β-Si3N4(0001) surface with 6.0 NH2 and 6.0 NH groups per nm², F atom (bonded to Ta; accepting an H bond from N; one of 5 alike) of intact adsorbed TaF5, coverage 0.67 per nm² by HSE06 ΔSCF on r²SCAN+rVV10 geometries (remark: its lab check passed, but had no case like this) → F 1s BE (vs. E_vac of the adsorbate-free surface, one-point calibration to experiment) 689.62 eV